{"formula": "CrN6Ti4W", "sg": "#12", "xc": "DFT (PBE)", "average nearest-neighbor distance around Cr (CN = 6) [Å]": 2.093, "average nearest-neighbor distance around W (CN = 6) [Å]": 2.157}